{"compound": "(100)-oriented LaNi2Si2 surface", "space_group": "I4/mmm, #139", "system": "8.2 Å film", "method": "PBEsol", "electron work function [eV]": 3.8}
{"compound": "Al3GaN4", "space_group": "Pm-3m, #221", "system": "neutral native N interstitial, 32-atom cell", "method": "PBE", "net spin magnetization integrated over the cell [μB]": 1, "largest local magnetic moment (spin contribution) [μB]": 0.119}
{"compound": "(100)-oriented Mg5S3Te2 surface", "space_group": "I-4m2, #119", "system": "8.6 Å film", "method": "r²SCAN", "ionisation energy [eV]": 5.7}
{"compound": "zirconium tetrabromide", "space_group": "P2/c, #13", "method": "PBE+D3(BJ)", "remark": "doubtful", "electron band mass [m₀]": 2.83}
{"compound": "Hg2SeTe", "space_group": "P3m1", "system": "(11-20) surface, 8.9 Å film", "method": "HSE06", "calculated band gap [eV]": 1.4}
{"compound": "InGaS2", "space_group": "R3m", "system": "sheet, 2 layers", "method": "vdW-DF", "remark": "doubtful", "ionisation energy [eV]": 6.4}
{"compound": "germanium monotelluride", "system": "(100)-cut slab, about 12 Å thick, with Pb for the outermost Ge", "method": "revPBE", "electron work function [eV]": 5.3}
{"compound": "3R-molybdenum diselenide", "system": "2D form, 1 layer", "method": "HSE06@PBE", "ionisation energy [eV]": 5.4}
{"compound": "CoAg2Al5", "space_group": "P-3m1, #164", "system": "Ga on the Al site (next to 3 Ag and 9 Al), 1 in 20", "method": "PET-OMat-S (machine-learned potential)", "energy of substitution [eV]": 0.1}
{"compound": "RuCuAl4", "space_group": "R-3m", "system": "Zn substituting for Al (10-fold site), 25% Zn", "method": "r²SCAN", "density of states N(E) averaged over approximately EF ± 0.4 eV [states/eV per atom]": 0.419}
{"compound": "MgZnSc3AlO8", "space_group": "R3m, #160", "method": "SevenNet-l3i5 (machine-learned potential)", "Hill shear modulus [GPa]": 71.71, "polycrystalline Young's modulus (Hill) [GPa]": 185.3, "frequency of the highest optical mode at Γ in the computed cell [cm^-1]": 620.5, "mixing enthalpy with respect to F-43m MgZnAl4O8 and F-43m MgZnSc4O8 [meV/atom]": 37.76, "Poisson's ratio (Voigt–Reuss–Hill average)": 0.292, "longitudinal wave velocity of the polycrystalline aggregate [km/s]": 7.936}
{"compound": "Zn3F2Br4", "space_group": "I4/mmm", "method": "HSE06", "calculated band gap [eV]": 3.2}